Calculated properties

formula & space group & system & theory & remark & result \\
\hline
GaCu₂BaS₄ & I4̄2m, No. 121 & - & SevenNet-0 (machine-learned potential) & - & elastic stiffness c44 18.05 GPa; ν_VRH 0.364; longitudinal sound velocity v_l (polycrystalline) 4.047 km/s; shear sound speed (polycrystalline) 1.870 km/s; θ_D^el 224.6 K \\
hafnium pentatelluride (HfTe₅) & Cmcm, No. 63 & +3% uniaxial strain along [001], other dimensions held & r²SCAN+D3(BJ) & - & stress along the uniaxial loading direction (positive for tension) 1.895 GPa \\
GaRhCr & P3m1, No. 156 & - & DFT-LDA & doubtful & density of states N(E) averaged over approximately E_F ± 0.2 eV 0.739 states/eV per atom; spin polarization P close to the Fermi level 64.05 %; maximum site-projected spin moment 2.567 μ_B \\
MoTa₇ & R3̄m, No. 166 & +1.2% uniaxial strain along [1-100] & r2SCAN meta-GGA & - & cell volume per atom 17.8 Å^3/atom \\